When the surface dissociation step SiHSiH(ad) → 2 SiH(ad) on ruthenium(10-11) is calculated with RPBE//rev-vdW-DF2 (remark: not checked against measurements; an adsorbate has partly split), the Δ<sub>r</sub>E for separately adsorbed species is -0.03 eV.